Simulation summary

crystal  space group  case  method  remark  result
bixbyite In2O3  Ia-3  Br on O's site, net spin 0 μB at charge +3 and 1 μB at charge +2  DFT-HSE06  such values missed their lab check  effective phonon energy (charge +3, along the +3/+2 configuration coordinate) 32 meV; effective phonon energy (charge +2, along the +3/+2 configuration coordinate) 20 meV
diamond (C)  -  Na(C) center, spin magnetic moments of 1 and 0 μB in charge states -2 and -3, respectively  DFT-r2SCAN  an unsure charge correction; such values missed their lab check  effective phonon energy (charge -2, along the -2/-3 configuration coordinate) 34 meV; relaxation energy (charge -3, from the geometry of charge -2) 0.10 eV; Huang Rhys factor (charge -3, from the geometry of charge -2) 2.2; effective phonon energy (charge -3, along the -2/-3 configuration coordinate) 43 meV
α-quartz SiO2  P3221  S on O's site next to Zr on Si's site, net spin 0 μB at charge +2 and 1 μB at charge +1, in a metastable form at charge +1  DFT-r2SCAN  it has rearranged away from the named sites; one vibration describes it poorly; such values missed their lab check  effective phonon energy (charge +2, along the +2/+1 configuration coordinate) 32 meV; Huang Rhys factor (charge +1, from the geometry of charge +2) 180; effective phonon energy (charge +1, along the +2/+1 configuration coordinate) 17 meV
monoclinic ZrO2  -  La(Zr) center, spin magnetic moments of 3 and 2 μB in charge states +2 and +1, respectively  DFT-HSE06  the same atoms are lower as another defect; such values missed their lab check  effective phonon energy (charge +2, along the +2/+1 configuration coordinate) 33 meV; relaxation energy (charge +1, from the geometry of charge +2) 1.27 eV; Huang Rhys factor (charge +1, from the geometry of charge +2) 30; effective phonon energy (charge +1, along the +2/+1 configuration coordinate) 37 meV; emission width at 0 K (electron capture at charge +2) 0.58 eV
rutile SnO2  P42/mnm  Cr on Sn's site, net spin 2 μB at charge +2 and 1 μB at charge +1  DFT-HSE06  the spin is unsure; such values missed their lab check  effective phonon energy (charge +2, along the +2/+1 configuration coordinate) 26 meV; relaxation energy (charge +1, from the geometry of charge +2) 1.22 eV; Huang Rhys factor (charge +1, from the geometry of charge +2) 39; effective phonon energy (charge +1, along the +2/+1 configuration coordinate) 26 meV; emission width at 0 K (electron capture at charge +2) 0.49 eV
Cu2O  Pn-3m  vacancy of Cu, net spin 1 μB at charge 0 and 0 μB at charge -1, in a metastable form at charge 0  DD-r2SCAN  such values missed their lab check  effective phonon energy (charge 0, along the 0/-1 configuration coordinate) 10 meV; relaxation energy (charge -1, from the geometry of charge 0) 0.07 eV; Huang Rhys factor (charge -1, from the geometry of charge 0) 3.4; effective phonon energy (charge -1, along the 0/-1 configuration coordinate) 11 meV; emission width at 0 K (electron capture at charge 0) 0.13 eV
InGaZnO4  P2/m  Ga on Zn's site next to a vacancy of In, with its cations ordered, on the In site with 6 O neighbours at a mean 2.19 Å, net spin 2 μB at charge 0 and 1 μB at charge -1  DFT-HSE06  one charge is never the lowest (negative U); the same atoms are lower as another defect; such values missed their lab check  effective phonon energy (charge 0, along the 0/-1 configuration coordinate) 26 meV; relaxation energy (charge -1, from the geometry of charge 0) 1.33 eV; Huang Rhys factor (charge -1, from the geometry of charge 0) 39; effective phonon energy (charge -1, along the 0/-1 configuration coordinate) 31 meV
tetragonal SrTiO3  I4/mcm  Cu on Ti's site, net spin 1 μB at charge +2 and 0 μB at charge +1  DFT-HSE06  a lower electronic state was found; depends on the cell's size; may include a distortion of the host itself; such values missed their lab check  effective phonon energy (charge +2, along the +2/+1 configuration coordinate) 31 meV; relaxation energy (charge +1, from the geometry of charge +2) 1.57 eV; Huang Rhys factor (charge +1, from the geometry of charge +2) 41; effective phonon energy (charge +1, along the +2/+1 configuration coordinate) 34 meV; emission width at 0 K (electron capture at charge +2) 0.65 eV
α-CaF2  -  F(i) center, spin magnetic moments of 1 and 0 μB in charge states 0 and -1, respectively  DFT-HSE06  such values missed their lab check  effective phonon energy (charge 0, along the 0/-1 configuration coordinate) 41 meV; relaxation energy (charge -1, from the geometry of charge 0) 2.77 eV; Huang Rhys factor (charge -1, from the geometry of charge 0) 67; effective phonon energy (charge -1, along the 0/-1 configuration coordinate) 38 meV; emission width at 0 K (electron capture at charge 0) 0.91 eV
cubic Y2O3  Ia-3  Ca(Y) center, 6-fold O-coordinated Y site, mean distance 2.28 Å, total magnetic moment 2 μB for q = +1 and 1 μB for q = 0  DD-r2SCAN  the same atoms are lower as another defect; such values missed their lab check  effective phonon energy (charge +1, along the +1/0 configuration coordinate) 31 meV; relaxation energy (charge 0, from the geometry of charge +1) 1.40 eV; Huang Rhys factor (charge 0, from the geometry of charge +1) 35; effective phonon energy (charge 0, along the +1/0 configuration coordinate) 36 meV; emission width at 0 K (electron capture at charge +1) 0.57 eV
rhombohedral LaAlO3  R-3c  Mg(Al) center, spin magnetic moments of 2 and 1 μB in charge states +1 and 0, respectively  HISS  such values missed their lab check  effective phonon energy (charge +1, along the +1/0 configuration coordinate) 29 meV; relaxation energy (charge 0, from the geometry of charge +1) 1.59 eV; Huang Rhys factor (charge 0, from the geometry of charge +1) 41; effective phonon energy (charge 0, along the +1/0 configuration coordinate) 35 meV; emission width at 0 K (electron capture at charge +1) 0.66 eV